Compound; Space group; experimental value; Theory; Result
orthorhombic strontium plumbate; Pnma, no. 62; density 7.828 g/cm³ (perovskite, from unit-cell volume); r2SCAN+rVV10; "volumetric mass density 7.80 g/cm^3; decomposition energy (negative if stable) -36 meV atom⁻¹; cohesive energy (E_coh) 4.72 eV per atom"
Er2FeIr3; P63/mmc; -; r2SCAN; "volumetric mass density 15.59 g/cm^3; decomposition energy (negative if stable) 26 meV atom⁻¹; N(EF) 0.58 per eV per atom"